First-principles data

| compound | symmetry | system | theory | remark | transverse orbital magnetoresistance Δρ/ρ (averaged over three axes, with field times mean free path at 100 T nm) [%] | transverse orbital magnetoresistance Δρ/ρ (averaged over three axes, with field times mean free path at 1000 T nm) [%] | longitudinal orbital magnetoresistance Δρ/ρ (averaged over three axes, with field times mean free path at 100 T nm) [%] | longitudinal orbital magnetoresistance Δρ/ρ (averaged over three axes, with field times mean free path at 1000 T nm) [%] |
|---|---|---|---|---|---|---|---|---|
| orthorhombic Y3Os | #62 | structure optimized with r2SCAN, axes chosen so that b > a > c | r2SCAN+SOC + Boltzmann transport with a constant mean free path | not checked against measurements | 4.1 | 110 | 1.8 | 32 |
| orthorhombic TaRuB | #51 | relaxed using the r2SCAN functional, b the shortest axis and a the longest | r2SCAN+SOC + Boltzmann transport with a constant mean free path | not checked against measurements | 2.2 | 66 | 0.73 | 10 |